Q: What does r2SCAN+D4 give for B$_{8}$CdMg$_{3}$ (P6/mmm, No. 191)?
A: The density of states within about 0.4 eV of the Fermi level is 0.200 states/eV per atom.

Q: What does PBEsol give for GeHf (Pnma, No. 62)?
A: The density of states within about 0.4 eV of the Fermi level is 0.278 states/eV per atom.